Simulation summary

When an O atom (bonded to 1 In, 1 Ga and 1 Zn at 1.82 to 2.05 Å) in a-InGaZnO4 at a low density of 4.75 g/cm³ (quenched structure 3, no defects) is calculated with r²SCAN (remark: such values missed their lab check; a learned potential made the glass), the C_Q(¹⁷O) is 4.95 MHz and the electric field gradient asymmetry parameter is 0.63.